DFT results

transition-state theory on RPBE with PBEsol's prefactor gives an isolated Mo atom adsorbed at the B-type ledge of Pd(111) (triangular microfacet geometry) (remark: the same calculation in r2SCAN+rVV10 missed its lab check on barriers; the adatom is metastable, as it's lower once it enters or rearranges the surface; functionals disagree on its spin; the slab's magnetism may be an artefact; the prefactor is assumed, and may be tenfold off) a kex,down per path (T = 25 °C) of 8e+10 s⁻¹ and a kex,down per path (T = 100 °C) of 1.8e+11 s⁻¹.
rev-vdW-DF2 predicts that the band of the bend of OH bonded to Hf and Si (one mode per cell) at the reacting site after the step Ge-O-H* + HfCl4 → Ge-O-HfCl3* + HCl (earlier: GeCl4 binds at O-H and loses Cl as HCl, then H2O replaces the grafted group's Cl with OH, releasing HCl (three times)) on α-cristobalite SiO2(101) surface with 4.9 single silanol groups per nm² (1.6 nm² cell) (remark: such values missed their lab check in r2SCAN+rVV10; the product may have lower forms) has a harmonic vibrational frequency of 1243 1/cm.
RPBE at r2SCAN's lattice predicts that carbon at the oxygen position paired with nitrogen at the oxygen position in ordered Hf0.5Zr0.5O2 (space group Pc) (polar orthorhombic phase, Hf and Zr in alternate (001) planes, charge -1, at a 4-fold site of O and a 3-fold site of O, C1 symmetry) has a bond length r(N–C) in the defect centre of 1.514 angstrom.
optB86b-vdW on r2SCAN geometries gives antimony diffusing by the vacancy mechanism in C1 Ti1 (space group Fm-3m) (on Ti's site, paired with a vacancy of Ti) (remark: the same calculation in r2SCAN missed its lab check; a lower path may be missing) a diffusion activation energy at constant vacancy concentration of 3.41 eV.